DFT results

Calculations on Fe1 Te3 V1 [P2_1/m] with HSE yield a calculated band gap of 0.0 eV. With HSE, we obtain for Ag1 O8 Pu1 Sc2 [C2/m] a calculated band gap of 2.0 eV. Calculations on Br8 Pa2 Rb1 [P-1] with r²SCAN+rVV10 yield a calculated band gap of 0.1 eV. Calculations on FrMoF6 [Immm] with r²SCAN+U yield a calculated band gap of 1.7 eV. Calculations on Cs1 Na2 O4 Tc1 [I-42m] with HSE yield a calculated band gap of 2.7 eV. With HSE, we obtain for Cu1 Mn1 S2 [Cm] a calculated band gap of 0.0 eV. With HSE, we obtain for Tl3Pm2TmSe6 [C2/m] (remark: 4f levels left out) a calculated band gap of 1.7 eV. With GW (G0W0 from r²SCAN), we obtain for Mn3 Nb6 O11 [P-3m1] a calculated band gap of 1.2 eV. With r²SCAN, we obtain for KInSiF6 [P312] a calculated band gap of 4.6 eV. Calculations on Po6 Tl2 U3 [C2/m] with r²SCAN+rVV10 yield a calculated band gap of 0.0 eV. With HSE, we obtain for Ba2Ti2O5 [Imma] a calculated band gap of 0.0 eV. Calculations on NaLiFe2Cl8 [I-4m2] with r²SCAN+U+rVV10 yield a calculated band gap of 2.7 eV.